{"formula": "ClBr", "sg": "P2₁/c", "xc": "B1WC", "theoretical min. direct gap [eV]": 2.654}
{"formula": "ZnLi₂SiS₄", "sg": "Pmn2₁", "xc": "HSE06", "theoretical min. direct gap [eV]": 4.137}